Simulation summary

## Mg2VO3 (space group C2/m)
hybrid DFT (HSE06) results
calculated minimum vertical gap between the valence and conduction bands: 3.42 eV
mass per unit volume: 4.31 g/cm^3
ΔE vs. competing phases: -5 meV atom⁻¹